Na2S in P42/mnm / PBEsol (remark: without LO-TO splitting) / highest phonon wavenumber at q = 0 (without LO–TO splitting): 253 1/cm